Calculations on AlGa3P4 (space group P-43m) with revPBE+D3 (remark: doubtful: it includes the strain energy of another functional's geometry) yield a formation energy referenced to the F4̄3m phases of AlP and GaP of 1.520 meV/atom.